| formula | system | theory | remark | result |
|---|---|---|---|---|
| a Si vacancy near the interface of SiO2 on 4H-SiC(11-20) | 0.7 Å into the 4H-SiC from interface 1, at a site bonded to 3 C + 1 O | HISS | one site in one model; the defect moves or rebonds away from this site; includes a wider rearrangement of the stack; the same calculation in HSE06 missed its lab check | effective correlation energy U_eff at charge state +1 1.96 eV |
| O interstitial in amorphous In-Ga-O (In:Ga = 3:1) | where the defect of charge 0 is a peroxide species, first O coordinated to Ga at 2.07 Å and In at 2.25 and 2.61 Å, second to In at 2.05 and 2.19 Å | HISS | a learned potential made the glass; not checked against measurements, and a related check on crystals missed; a single hole may be bound too weakly; one site in one model; includes a lasting rearrangement of the glass; a lower form of another sort isn't counted | correlation energy U 0.03 eV |
| Ga vacancy point defect near the junction of GaN(0001) and Al₀.₅Ga₀.₅N lattice-coherent with it in the plane | interface 1: Ga-polar GaN(0001) against Al₀.₅Ga₀.₅N, site 1.0 Å into GaN with 4 N neighbours | r2SCAN meta-GGA | one site in one model; the defect moves or rebonds away from this site; a broken-symmetry spin state; the same calculation in HSE06 missed its lab check | effective correlation energy U_eff at charge state +1 0.17 eV |
| interstitial O atom close to the interface of a-Al₂O₃ with bixbyite-type In₂O₃(001) | 7.5 Å into the bixbyite In2O3 from interface 1, bonded to 1 In + 2 O at charge +2, bonded to 4 In at charge -2 | r2SCAN meta-GGA | one site in one model; the defect moves or rebonds away from this site; its depth differs with its charge; the same calculation in HSE06 missed its lab check | effective correlation energy U_eff at charge state -1 -0.43 eV |
| interstitial Cl atom in the vicinity of the a-SiO₂/a-InGaZnO₄ interface | depth of 0.1 Å in amorphous InGaZnO₄ from interface 2, 1 O neighbor(s) in charge state +1, 1 In and 1 Si neighbor(s) in charge state -1 | HSE06 hybrid DFT | one site in one model; this method missed its lab check | effective correlation energy U_eff at charge state 0 -1.00 eV |